Computed values

CdInGaTe4 (I-4, no. 82) by DFT-HSE06 → cell volume per atom 34.4 Å^3/atom